Relaxed structures from a DFT study of these cases:
- a 2-atom Co cluster on bare monoclinic WO3(001)
- a single Co adatom on bare monoclinic WO3(001)
- a 3-atom Co cluster on bare monoclinic WO3(001)
- a 4-atom Co cluster on bare monoclinic WO3(001)
- a 5-atom Co cluster on bare monoclinic WO3(001)
- a 6-atom Co cluster on bare monoclinic WO3(001)

They can include metastable forms and reference structures, such as a clean host or a free molecule. Learned potentials proposed many of the starting structures, and made any amorphous part.

A slab (Co3O96W32, net moment 7.4 μB), relaxed in r2SCAN+rVV10 with the first 64 atoms held:
131
Lattice="10.4162 0 0 -0.0416 10.4161 0 0 0 34.3" pbc="T T F"
O 4.424 1.112 2
O 9.318 1.441 2.007
O 9.612 6.32 2
O 4.089 6.649 2.007
W 4.149 1.048 3.661
W 9.276 1.123 3.662
O 8.126 4.812 3.746
O 2.88 4.854 3.699
W 4.048 6.331 3.662
W 9.336 6.256 3.661
O 2.897 10.02 3.746
O 8.067 10.062 3.699
O 2.665 2.281 3.782
O 5.56 5.126 3.781
O 7.852 7.489 3.782
O 0.332 10.335 3.781
O 7.857 2.3 4.171
O 0.109 2.528 4.24
O 5.28 2.56 4.194
O 0.368 5.108 4.168
O 2.628 7.508 4.171
O 5.297 7.736 4.24
O 0.051 7.768 4.194
O 5.555 10.316 4.168
W 1.564 3.659 4.407
W 6.673 3.763 4.408
W 6.751 8.867 4.407
W 1.444 8.971 4.408
O 9.296 0.739 5.964
O 3.805 1.02 5.976
O 4.067 5.947 5.964
O 8.992 6.228 5.976
O 1.916 3.687 6.095
O 6.723 4.072 6.104
O 7.103 8.895 6.095
O 1.494 9.28 6.104
W 4.214 0.994 7.665
W 9.344 1.102 7.664
O 0.459 2.131 7.727
O 5.624 2.179 7.666
O 8.207 2.538 7.728
O 0.05 4.708 7.725
W 9.402 6.202 7.665
W 4.115 6.31 7.664
O 5.646 7.339 7.727
O 0.395 7.387 7.666
O 2.978 7.746 7.728
O 5.237 9.916 7.725
O 3.039 2.491 8.233
O 5.211 4.751 8.222
O 2.626 5.152 8.223
O 8.226 7.699 8.233
O -0.018 9.959 8.222
O 7.813 10.36 8.223
W 1.601 3.622 8.293
W 6.707 3.694 8.293
O 7.883 5.107 8.284
W 6.788 8.83 8.293
W 1.478 8.902 8.293
O 2.654 10.315 8.284
O 4.554 1.029 9.857
O 9.432 1.367 9.868
O 9.741 6.237 9.857
O 4.203 6.575 9.868
O 6.738 3.248 9.982
O 1.205 3.595 9.994
O 1.521 8.476 9.992
O 6.411 8.798 10.004
W 4.188 1.017 11.55
W 9.465 0.976 11.556
O 2.727 2.144 11.599
O 8.293 4.686 11.602
O 3.032 4.75 11.578
O 5.699 5.053 11.615
W 4.236 6.175 11.55
W 9.377 6.203 11.55
O 8.221 9.947 11.615
O 0.469 10.254 11.643
O 7.924 7.352 11.663
O 3.058 9.909 11.678
O 7.974 2.098 12.13
O 5.311 2.466 12.129
O 0.445 5.083 12.141
O 2.749 7.316 12.15
O 0.091 7.669 12.128
O 5.628 10.293 12.129
O 0.153 2.416 12.18
W 1.589 3.622 12.174
W 6.837 3.559 12.167
O 5.34 7.626 12.182
W 1.599 8.762 12.187
W 6.764 8.837 12.184
O 9.475 0.524 13.726
O 4.258 5.683 13.739
O 8.969 6.091 13.721
O 3.773 0.989 13.754
O 2.002 3.574 13.875
O 6.878 3.926 13.879
O 7.073 8.832 13.935
O 1.593 9.083 13.94
W 9.466 0.951 15.385
W 4.143 1.05 15.424
W 4.231 6.033 15.414
W 9.345 6.087 15.392
O 0.371 4.945 15.513
O 8.114 2.179 15.579
O 0.314 2.263 15.567
O 5.433 2.364 15.568
O 2.85 7.364 15.567
O 0.153 7.529 15.722
O 5.385 7.515 15.684
O 5.501 10.204 15.731
O 8.044 7.401 16.002
O 5.582 4.96 16.117
W 1.717 8.729 16.077
W 6.663 8.798 16.082
O 3.008 10.035 16.113
O 8.175 10.085 16.14
O 2.899 2.196 16.193
W 6.833 3.523 16.157
W 1.591 3.591 16.165
O 8.27 4.81 16.17
O 2.992 4.87 16.166
O 0.287 10.123 16.162
Co 9.381 8.692 16.902
O 6.819 3.153 17.808
O 1.167 3.644 17.801
O 1.665 8.375 17.812
O 6.567 8.761 17.847
Co 0.047 8.183 18.864
Co 8.2 8.588 18.914

A slab (Co3O96W32, net moment 7 μB), relaxed in r2SCAN+rVV10 with the first 64 atoms held:
131
Lattice="10.4162 0 0 -0.0416 10.4161 0 0 0 34.3" pbc="T T F"
O 4.424 1.112 2
O 9.318 1.441 2.007
O 9.612 6.32 2
O 4.089 6.649 2.007
W 4.149 1.048 3.661
W 9.276 1.123 3.662
O 8.126 4.812 3.746
O 2.88 4.854 3.699
W 4.048 6.331 3.662
W 9.336 6.256 3.661
O 2.897 10.02 3.746
O 8.067 10.062 3.699
O 2.665 2.281 3.782
O 5.56 5.126 3.781
O 7.852 7.489 3.782
O 0.332 10.335 3.781
O 7.857 2.3 4.171
O 0.109 2.528 4.24
O 5.28 2.56 4.194
O 0.368 5.108 4.168
O 2.628 7.508 4.171
O 5.297 7.736 4.24
O 0.051 7.768 4.194
O 5.555 10.316 4.168
W 1.564 3.659 4.407
W 6.673 3.763 4.408
W 6.751 8.867 4.407
W 1.444 8.971 4.408
O 9.296 0.739 5.964
O 3.805 1.02 5.976
O 4.067 5.947 5.964
O 8.992 6.228 5.976
O 1.916 3.687 6.095
O 6.723 4.072 6.104
O 7.103 8.895 6.095
O 1.494 9.28 6.104
W 4.214 0.994 7.665
W 9.344 1.102 7.664
O 0.459 2.131 7.727
O 5.624 2.179 7.666
O 8.207 2.538 7.728
O 0.05 4.708 7.725
W 9.402 6.202 7.665
W 4.115 6.31 7.664
O 5.646 7.339 7.727
O 0.395 7.387 7.666
O 2.978 7.746 7.728
O 5.237 9.916 7.725
O 3.039 2.491 8.233
O 5.211 4.751 8.222
O 2.626 5.152 8.223
O 8.226 7.699 8.233
O -0.018 9.959 8.222
O 7.813 10.36 8.223
W 1.601 3.622 8.293
W 6.707 3.694 8.293
O 7.883 5.107 8.284
W 6.788 8.83 8.293
W 1.478 8.902 8.293
O 2.654 10.315 8.284
O 4.554 1.029 9.857
O 9.432 1.367 9.868
O 9.741 6.237 9.857
O 4.203 6.575 9.868
O 6.733 3.244 9.981
O 1.222 3.593 9.998
O 1.518 8.466 9.991
O 6.424 8.8 10.006
W 9.378 6.194 11.549
W 4.196 1.007 11.552
W 9.473 0.982 11.555
O 2.734 2.132 11.637
O 3.05 4.744 11.603
O 8.296 4.676 11.585
O 5.706 5.057 11.615
W 4.245 6.182 11.553
O 8.24 9.94 11.642
O 0.478 10.259 11.616
O 7.926 7.348 11.673
O 3.071 9.899 11.653
O 7.974 2.094 12.126
O 5.311 2.465 12.13
O 0.452 5.086 12.135
O 2.748 7.313 12.143
O 0.088 7.669 12.135
O 5.648 10.295 12.127
O 0.154 2.427 12.165
W 1.599 3.626 12.182
W 6.835 3.554 12.162
O 5.342 7.637 12.173
W 1.599 8.76 12.158
W 6.779 8.836 12.201
O 9.522 0.565 13.723
O 8.939 6.031 13.71
O 3.821 0.917 13.785
O 4.292 5.73 13.753
O 1.97 3.584 13.893
O 6.876 3.914 13.874
O 1.606 9.127 13.902
O 7.076 8.815 13.956
W 9.505 0.941 15.392
W 4.269 6.024 15.442
W 9.363 6.074 15.367
O 0.365 7.332 15.41
W 4.185 1.012 15.459
O 5.645 2.119 15.525
O 3.058 7.55 15.529
O 8.322 2.352 15.58
O 0.216 4.746 15.627
O 0.497 2.101 15.695
O 5.618 7.354 15.814
O 5.373 9.984 15.911
O 8.318 7.531 16.035
W 1.493 8.697 15.995
W 6.893 3.492 16.148
O 5.434 4.741 16.086
O 2.858 5.038 16.113
W 6.962 8.774 16.149
O 0.151 9.965 16.104
O 8.057 10.254 16.071
O 3.109 2.33 16.153
W 1.611 3.572 16.192
O 8.104 4.954 16.179
O 2.856 10.121 16.173
Co 4.191 8.624 16.768
O 1.463 8.197 17.697
O 6.864 3.103 17.794
O 1.325 3.605 17.859
O 6.819 8.737 17.911
Co 3.061 7.824 18.668
Co 5.203 8.419 18.875

A slab (Co3O96W32, net moment 7.3 μB), relaxed in PBEsol with the first 64 atoms held:
131
Lattice="10.4162 0 0 -0.0416 10.4161 0 0 0 34.3" pbc="T T F"
O 4.424 1.112 2
O 9.318 1.441 2.007
O 9.612 6.32 2
O 4.089 6.649 2.007
W 4.149 1.048 3.661
W 9.276 1.123 3.662
O 8.126 4.812 3.746
O 2.88 4.854 3.699
W 4.048 6.331 3.662
W 9.336 6.256 3.661
O 2.897 10.02 3.746
O 8.067 10.062 3.699
O 2.665 2.281 3.782
O 5.56 5.126 3.781
O 7.852 7.489 3.782
O 0.332 10.335 3.781
O 7.857 2.3 4.171
O 0.109 2.528 4.24
O 5.28 2.56 4.194
O 0.368 5.108 4.168
O 2.628 7.508 4.171
O 5.297 7.736 4.24
O 0.051 7.768 4.194
O 5.555 10.316 4.168
W 1.564 3.659 4.407
W 6.673 3.763 4.408
W 6.751 8.867 4.407
W 1.444 8.971 4.408
O 9.296 0.739 5.964
O 3.805 1.02 5.976
O 4.067 5.947 5.964
O 8.992 6.228 5.976
O 1.916 3.687 6.095
O 6.723 4.072 6.104
O 7.103 8.895 6.095
O 1.494 9.28 6.104
W 4.214 0.994 7.665
W 9.344 1.102 7.664
O 0.459 2.131 7.727
O 5.624 2.179 7.666
O 8.207 2.538 7.728
O 0.05 4.708 7.725
W 9.402 6.202 7.665
W 4.115 6.31 7.664
O 5.646 7.339 7.727
O 0.395 7.387 7.666
O 2.978 7.746 7.728
O 5.237 9.916 7.725
O 3.039 2.491 8.233
O 5.211 4.751 8.222
O 2.626 5.152 8.223
O 8.226 7.699 8.233
O -0.018 9.959 8.222
O 7.813 10.36 8.223
W 1.601 3.622 8.293
W 6.707 3.694 8.293
O 7.883 5.107 8.284
W 6.788 8.83 8.293
W 1.478 8.902 8.293
O 2.654 10.315 8.284
O 4.554 1.029 9.857
O 9.432 1.367 9.868
O 9.741 6.237 9.857
O 4.203 6.575 9.868
O 6.751 3.283 10.003
O 1.238 3.584 10.015
O 1.506 8.516 10.014
O 6.442 8.814 10.023
W 4.221 1.007 11.563
W 9.444 1.029 11.566
O 3.017 4.754 11.586
W 4.219 6.204 11.57
W 9.404 6.206 11.562
O 2.744 2.158 11.693
O 8.29 4.704 11.675
O 5.706 5.054 11.658
O 7.938 7.371 11.651
O 3.047 9.934 11.676
O 8.25 9.976 11.663
O 0.45 10.291 11.718
O 7.973 2.111 12.111
O 5.323 2.469 12.107
O 0.453 5.092 12.115
O 2.753 7.352 12.114
O 0.098 7.676 12.117
O 5.636 10.293 12.112
O 0.145 2.449 12.163
W 1.605 3.623 12.183
W 6.819 3.588 12.185
O 5.362 7.636 12.178
W 1.583 8.804 12.162
W 6.801 8.829 12.158
O 4.213 5.681 13.606
O 8.986 6.154 13.721
O 3.847 0.977 13.776
O 7.174 8.876 13.909
O 1.58 9.128 13.928
O 9.511 0.728 13.998
O 1.853 3.595 13.954
O 6.876 3.774 13.952
O 5.808 7.261 15.245
O 3.213 7.722 15.239
W 4.285 6.211 15.262
W 9.365 6.185 15.398
W 4.174 0.97 15.463
O 0.423 7.324 15.461
O 5.388 9.961 15.591
W 9.512 0.849 15.705
O 0.11 4.739 15.701
O 5.643 2.091 15.753
O 5.307 4.713 15.913
O 2.724 5.255 15.855
W 1.702 8.681 15.981
W 6.791 8.749 15.99
O 0.453 2.131 16.133
O 8.282 2.301 16.065
O 3.083 2.423 16.054
W 1.608 3.619 16.119
O 8.017 4.987 16.072
O 8.305 7.557 16.105
W 6.872 3.512 16.16
O 2.869 10.19 16.201
O 0.235 9.885 16.26
O 8.021 10.16 16.262
O 2.009 7.803 17.5
O 6.122 8.36 17.602
Co 2.797 5.934 17.724
O 1.739 4.118 17.81
Co 5.077 4.99 17.838
O 6.509 3.591 17.899
Co 4.809 7.058 18.037

A slab (Co3O96W32, net moment 7.3 μB), relaxed in rev-vdW-DF2 with the first 64 atoms held:
131
Lattice="10.4162 0 0 -0.0416 10.4161 0 0 0 34.3" pbc="T T F"
O 4.424 1.112 2
O 9.318 1.441 2.007
O 9.612 6.32 2
O 4.089 6.649 2.007
W 4.149 1.048 3.661
W 9.276 1.123 3.662
O 8.126 4.812 3.746
O 2.88 4.854 3.699
W 4.048 6.331 3.662
W 9.336 6.256 3.661
O 2.897 10.02 3.746
O 8.067 10.062 3.699
O 2.665 2.281 3.782
O 5.56 5.126 3.781
O 7.852 7.489 3.782
O 0.332 10.335 3.781
O 7.857 2.3 4.171
O 0.109 2.528 4.24
O 5.28 2.56 4.194
O 0.368 5.108 4.168
O 2.628 7.508 4.171
O 5.297 7.736 4.24
O 0.051 7.768 4.194
O 5.555 10.316 4.168
W 1.564 3.659 4.407
W 6.673 3.763 4.408
W 6.751 8.867 4.407
W 1.444 8.971 4.408
O 9.296 0.739 5.964
O 3.805 1.02 5.976
O 4.067 5.947 5.964
O 8.992 6.228 5.976
O 1.916 3.687 6.095
O 6.723 4.072 6.104
O 7.103 8.895 6.095
O 1.494 9.28 6.104
W 4.214 0.994 7.665
W 9.344 1.102 7.664
O 0.459 2.131 7.727
O 5.624 2.179 7.666
O 8.207 2.538 7.728
O 0.05 4.708 7.725
W 9.402 6.202 7.665
W 4.115 6.31 7.664
O 5.646 7.339 7.727
O 0.395 7.387 7.666
O 2.978 7.746 7.728
O 5.237 9.916 7.725
O 3.039 2.491 8.233
O 5.211 4.751 8.222
O 2.626 5.152 8.223
O 8.226 7.699 8.233
O -0.018 9.959 8.222
O 7.813 10.36 8.223
W 1.601 3.622 8.293
W 6.707 3.694 8.293
O 7.883 5.107 8.284
W 6.788 8.83 8.293
W 1.478 8.902 8.293
O 2.654 10.315 8.284
O 4.554 1.029 9.857
O 9.432 1.367 9.868
O 9.741 6.237 9.857
O 4.203 6.575 9.868
O 6.749 3.253 10.002
O 1.21 3.586 10.016
O 1.508 8.484 10.014
O 6.413 8.812 10.024
W 4.203 1.003 11.567
W 9.458 0.999 11.568
O 3.051 4.702 11.568
O 5.751 5.073 11.64
W 4.235 6.173 11.568
W 9.387 6.202 11.565
O 7.891 7.317 11.634
O 8.284 9.921 11.642
O 2.698 2.106 11.67
O 8.333 4.646 11.671
O 3.096 9.873 11.672
O 0.498 10.31 11.697
O 7.938 2.049 12.143
O 5.282 2.496 12.132
O 0.057 7.702 12.139
O 5.669 10.32 12.148
O 0.105 2.467 12.196
W 1.592 3.621 12.2
W 6.831 3.557 12.202
O 0.486 5.122 12.154
O 2.721 7.288 12.152
O 5.326 7.648 12.217
W 1.596 8.774 12.179
W 6.788 8.827 12.178
O 4.232 5.604 13.632
O 8.941 6.133 13.741
O 3.804 0.955 13.795
O 7.207 8.846 13.921
O 1.598 9.137 13.939
O 9.524 0.649 13.987
O 1.897 3.567 13.962
O 6.882 3.795 13.967
W 4.297 6.155 15.282
O 5.844 7.194 15.289
O 3.245 7.692 15.266
W 9.372 6.157 15.413
O 0.459 7.272 15.437
W 4.18 0.942 15.478
O 5.374 9.897 15.587
W 9.523 0.805 15.699
O 5.681 2.042 15.727
O 0.105 4.686 15.699
O 2.726 5.238 15.925
O 8.323 2.294 16.037
O 5.292 4.668 16.006
W 1.713 8.645 16.014
W 6.795 8.714 16.032
O 0.49 2.066 16.12
O 3.125 2.413 16.111
O 8.008 4.985 16.133
O 8.349 7.554 16.149
W 6.889 3.479 16.193
W 1.617 3.586 16.164
O 2.868 10.169 16.244
O 0.22 9.822 16.287
O 8.003 10.158 16.288
O 1.988 7.786 17.55
O 6.145 8.353 17.661
Co 2.81 5.904 17.838
O 6.547 3.491 17.938
O 1.687 4.048 17.867
Co 5.101 4.939 17.974
Co 4.84 7.024 18.154

A slab (Co3O96W32, net moment 7.2 μB), relaxed in PBEsol with the first 64 atoms held:
131
Lattice="10.4162 0 0 -0.0416 10.4161 0 0 0 34.3" pbc="T T F"
O 4.424 1.112 2
O 9.318 1.441 2.007
O 9.612 6.32 2
O 4.089 6.649 2.007
W 4.149 1.048 3.661
W 9.276 1.123 3.662
O 8.126 4.812 3.746
O 2.88 4.854 3.699
W 4.048 6.331 3.662
W 9.336 6.256 3.661
O 2.897 10.02 3.746
O 8.067 10.062 3.699
O 2.665 2.281 3.782
O 5.56 5.126 3.781
O 7.852 7.489 3.782
O 0.332 10.335 3.781
O 7.857 2.3 4.171
O 0.109 2.528 4.24
O 5.28 2.56 4.194
O 0.368 5.108 4.168
O 2.628 7.508 4.171
O 5.297 7.736 4.24
O 0.051 7.768 4.194
O 5.555 10.316 4.168
W 1.564 3.659 4.407
W 6.673 3.763 4.408
W 6.751 8.867 4.407
W 1.444 8.971 4.408
O 9.296 0.739 5.964
O 3.805 1.02 5.976
O 4.067 5.947 5.964
O 8.992 6.228 5.976
O 1.916 3.687 6.095
O 6.723 4.072 6.104
O 7.103 8.895 6.095
O 1.494 9.28 6.104
W 4.214 0.994 7.665
W 9.344 1.102 7.664
O 0.459 2.131 7.727
O 5.624 2.179 7.666
O 8.207 2.538 7.728
O 0.05 4.708 7.725
W 9.402 6.202 7.665
W 4.115 6.31 7.664
O 5.646 7.339 7.727
O 0.395 7.387 7.666
O 2.978 7.746 7.728
O 5.237 9.916 7.725
O 3.039 2.491 8.233
O 5.211 4.751 8.222
O 2.626 5.152 8.223
O 8.226 7.699 8.233
O -0.018 9.959 8.222
O 7.813 10.36 8.223
W 1.601 3.622 8.293
W 6.707 3.694 8.293
O 7.883 5.107 8.284
W 6.788 8.83 8.293
W 1.478 8.902 8.293
O 2.654 10.315 8.284
O 4.554 1.029 9.857
O 9.432 1.367 9.868
O 9.741 6.237 9.857
O 4.203 6.575 9.868
O 6.732 3.281 9.995
O 1.24 3.589 10.007
O 1.513 8.511 10.007
O 6.449 8.793 10.018
W 4.234 1.004 11.567
W 9.436 1.021 11.573
O 8.281 4.714 11.631
O 3.038 4.765 11.625
W 4.208 6.219 11.568
W 9.425 6.191 11.567
O 2.754 2.152 11.66
O 5.683 5.071 11.672
O 7.952 7.365 11.734
O 3.051 9.933 11.708
O 8.226 9.965 11.666
O 0.453 10.269 11.706
O 7.976 2.133 12.103
O 5.326 2.468 12.123
O 0.457 5.078 12.112
O 2.752 7.347 12.126
O 0.108 7.666 12.136
O 5.641 10.289 12.107
O 0.16 2.43 12.165
W 1.625 3.6 12.191
W 6.816 3.608 12.183
O 5.348 7.642 12.17
W 1.583 8.811 12.206
W 6.798 8.815 12.206
O 9.029 6.057 13.748
O 9.459 0.627 13.754
O 3.856 0.984 13.785
O 4.244 5.777 13.772
O 1.96 3.586 13.914
O 6.869 3.904 13.912
O 7.031 8.842 13.978
O 1.614 9.073 13.974
W 9.454 0.997 15.431
W 9.366 6.084 15.431
W 4.161 1.048 15.475
W 4.227 6.065 15.464
O 0.371 4.945 15.631
O 8.113 2.215 15.671
O 0.313 2.282 15.671
O 5.449 2.357 15.671
O 2.872 7.393 15.681
O 0.184 7.539 15.704
O 5.41 7.516 15.785
O 5.495 10.201 15.835
O 8.081 7.427 16.028
O 5.565 4.965 16.146
W 1.704 8.754 16.129
W 6.684 8.808 16.138
O 2.912 2.21 16.211
W 6.821 3.549 16.231
W 1.614 3.593 16.243
O 8.246 4.843 16.193
O 2.995 4.882 16.189
O 0.272 10.138 16.184
O 2.99 10.066 16.154
O 8.173 10.112 16.162
Co 9.424 8.702 16.847
O 6.821 3.226 17.898
O 1.248 3.638 17.9
O 1.618 8.436 17.882
O 6.649 8.759 17.915
Co 10.37 8.232 18.803
Co 8.315 8.681 18.89

A slab (Co3O96W32, net moment 7.2 μB), relaxed in rev-vdW-DF2 with the first 64 atoms held:
131
Lattice="10.4162 0 0 -0.0416 10.4161 0 0 0 34.3" pbc="T T F"
O 4.424 1.112 2
O 9.318 1.441 2.007
O 9.612 6.32 2
O 4.089 6.649 2.007
W 4.149 1.048 3.661
W 9.276 1.123 3.662
O 8.126 4.812 3.746
O 2.88 4.854 3.699
W 4.048 6.331 3.662
W 9.336 6.256 3.661
O 2.897 10.02 3.746
O 8.067 10.062 3.699
O 2.665 2.281 3.782
O 5.56 5.126 3.781
O 7.852 7.489 3.782
O 0.332 10.335 3.781
O 7.857 2.3 4.171
O 0.109 2.528 4.24
O 5.28 2.56 4.194
O 0.368 5.108 4.168
O 2.628 7.508 4.171
O 5.297 7.736 4.24
O 0.051 7.768 4.194
O 5.555 10.316 4.168
W 1.564 3.659 4.407
W 6.673 3.763 4.408
W 6.751 8.867 4.407
W 1.444 8.971 4.408
O 9.296 0.739 5.964
O 3.805 1.02 5.976
O 4.067 5.947 5.964
O 8.992 6.228 5.976
O 1.916 3.687 6.095
O 6.723 4.072 6.104
O 7.103 8.895 6.095
O 1.494 9.28 6.104
W 4.214 0.994 7.665
W 9.344 1.102 7.664
O 0.459 2.131 7.727
O 5.624 2.179 7.666
O 8.207 2.538 7.728
O 0.05 4.708 7.725
W 9.402 6.202 7.665
W 4.115 6.31 7.664
O 5.646 7.339 7.727
O 0.395 7.387 7.666
O 2.978 7.746 7.728
O 5.237 9.916 7.725
O 3.039 2.491 8.233
O 5.211 4.751 8.222
O 2.626 5.152 8.223
O 8.226 7.699 8.233
O -0.018 9.959 8.222
O 7.813 10.36 8.223
W 1.601 3.622 8.293
W 6.707 3.694 8.293
O 7.883 5.107 8.284
W 6.788 8.83 8.293
W 1.478 8.902 8.293
O 2.654 10.315 8.284
O 4.554 1.029 9.857
O 9.432 1.367 9.868
O 9.741 6.237 9.857
O 4.203 6.575 9.868
O 6.733 3.247 9.995
O 1.208 3.59 10.009
O 1.516 8.475 10.006
O 6.414 8.793 10.018
W 4.211 1 11.568
W 9.454 0.984 11.572
O 2.708 2.105 11.633
O 3.065 4.717 11.597
O 8.324 4.654 11.619
O 5.727 5.082 11.643
W 4.225 6.185 11.567
W 9.401 6.187 11.568
O 8.253 9.914 11.635
O 7.906 7.318 11.7
O 3.092 9.875 11.698
O 0.498 10.279 11.67
O 7.95 2.07 12.15
O 5.666 10.315 12.149
O 0.127 2.437 12.213
O 5.286 2.488 12.153
W 1.609 3.6 12.205
W 6.83 3.572 12.194
O 0.479 5.102 12.16
O 2.724 7.285 12.172
O 5.315 7.648 12.214
O 0.068 7.688 12.162
W 1.595 8.776 12.221
W 6.783 8.816 12.223
O 9.488 0.502 13.763
O 3.776 0.964 13.804
O 4.276 5.668 13.788
O 8.953 6.054 13.758
O 2.016 3.562 13.918
O 6.884 3.93 13.917
O 7.075 8.822 13.987
O 1.613 9.097 13.982
W 9.47 0.946 15.43
W 9.357 6.067 15.434
W 4.149 1.04 15.485
W 4.242 6.023 15.474
O 0.335 2.248 15.62
O 8.12 2.181 15.603
O 5.442 2.363 15.607
O 0.386 4.93 15.561
O 2.862 7.355 15.613
O 0.169 7.53 15.7
O 5.404 7.502 15.765
O 5.506 10.2 15.824
O 8.069 7.4 16.084
W 1.721 8.714 16.15
W 6.839 3.51 16.235
O 8.277 4.806 16.249
O 5.587 4.946 16.207
W 6.678 8.793 16.175
O 3.011 10.029 16.2
O 8.177 10.093 16.217
O 2.913 2.189 16.286
W 1.601 3.579 16.254
O 2.997 4.867 16.251
O 0.285 10.113 16.252
Co 9.428 8.668 16.934
O 6.834 3.104 17.892
O 1.152 3.639 17.898
O 1.65 8.327 17.894
O 6.61 8.74 17.953
Co 10.38 8.115 18.868
Co 8.293 8.605 18.996

A slab (Co4O96W32, net moment 8.1 μB), relaxed in r2SCAN+rVV10 with the first 64 atoms held:
132
Lattice="10.4162 0 0 -0.0416 10.4161 0 0 0 34.3" pbc="T T F"
O 4.424 1.112 2
O 9.318 1.441 2.007
O 9.612 6.32 2
O 4.089 6.649 2.007
W 4.149 1.048 3.661
W 9.276 1.123 3.662
O 8.126 4.812 3.746
O 2.88 4.854 3.699
W 4.048 6.331 3.662
W 9.336 6.256 3.661
O 2.897 10.02 3.746
O 8.067 10.062 3.699
O 2.665 2.281 3.782
O 5.56 5.126 3.781
O 7.852 7.489 3.782
O 0.332 10.335 3.781
O 7.857 2.3 4.171
O 0.109 2.528 4.24
O 5.28 2.56 4.194
O 0.368 5.108 4.168
O 2.628 7.508 4.171
O 5.297 7.736 4.24
O 0.051 7.768 4.194
O 5.555 10.316 4.168
W 1.564 3.659 4.407
W 6.673 3.763 4.408
W 6.751 8.867 4.407
W 1.444 8.971 4.408
O 9.296 0.739 5.964
O 3.805 1.02 5.976
O 4.067 5.947 5.964
O 8.992 6.228 5.976
O 1.916 3.687 6.095
O 6.723 4.072 6.104
O 7.103 8.895 6.095
O 1.494 9.28 6.104
W 4.214 0.994 7.665
W 9.344 1.102 7.664
O 0.459 2.131 7.727
O 5.624 2.179 7.666
O 8.207 2.538 7.728
O 0.05 4.708 7.725
W 9.402 6.202 7.665
W 4.115 6.31 7.664
O 5.646 7.339 7.727
O 0.395 7.387 7.666
O 2.978 7.746 7.728
O 5.237 9.916 7.725
O 3.039 2.491 8.233
O 5.211 4.751 8.222
O 2.626 5.152 8.223
O 8.226 7.699 8.233
O -0.018 9.959 8.222
O 7.813 10.36 8.223
W 1.601 3.622 8.293
W 6.707 3.694 8.293
O 7.883 5.107 8.284
W 6.788 8.83 8.293
W 1.478 8.902 8.293
O 2.654 10.315 8.284
O 4.554 1.029 9.857
O 9.432 1.367 9.868
O 9.741 6.237 9.857
O 4.203 6.575 9.868
O 6.736 3.281 9.99
O 1.227 3.583 9.999
O 1.514 8.481 9.987
O 6.4 8.783 9.993
W 4.215 1.008 11.559
W 9.434 0.967 11.555
O 3.045 4.739 11.608
O 8.288 4.695 11.645
W 4.209 6.195 11.559
W 9.397 6.217 11.557
O 8.207 9.935 11.552
O 2.736 2.136 11.656
O 5.688 5.073 11.696
O 7.919 7.343 11.662
O 3.066 9.898 11.657
O 0.47 10.262 11.663
O 7.964 2.116 12.118
O 5.32 2.476 12.11
O 0.458 5.073 12.108
O 2.727 7.312 12.113
O 0.09 7.681 12.118
O 5.652 10.291 12.114
O 0.157 2.414 12.2
W 1.589 3.606 12.184
W 6.831 3.584 12.18
O 5.324 7.643 12.179
W 1.603 8.788 12.184
W 6.773 8.815 12.193
O 9.366 0.465 13.642
O 3.868 0.925 13.732
O 9.037 6.122 13.73
O 4.189 5.84 13.843
O 1.973 3.646 13.922
O 6.835 3.888 13.935
O 7.092 8.791 13.942
O 1.648 9.051 13.95
W 9.486 0.942 15.287
O 0.538 2.07 15.288
W 4.208 0.936 15.412
W 9.382 6.153 15.408
O 8.355 2.397 15.521
W 4.226 6.022 15.541
O 5.681 2.087 15.591
O 0.444 7.314 15.571
O 0.181 4.73 15.705
O 5.347 9.914 15.735
O 5.646 7.257 15.895
O 3.077 7.493 15.947
W 1.601 3.498 16.022
W 6.871 3.521 16.033
O 0.133 9.984 16.001
O 7.995 10.304 16.013
O 3.104 2.311 16.071
O 5.389 4.678 16.139
O 8.056 4.992 16.097
O 8.303 7.557 16.056
W 1.671 8.684 16.054
W 6.784 8.717 16.105
O 2.833 10.165 16.073
O 2.802 4.941 16.195
O 1.074 3.119 17.701
O 6.958 3.154 17.793
O 1.347 8.672 17.815
O 6.852 8.993 17.849
Co 8.33 0.025 17.938
Co 0.033 10.063 17.99
Co 10.264 1.826 18.284
Co 8.15 2.107 18.696
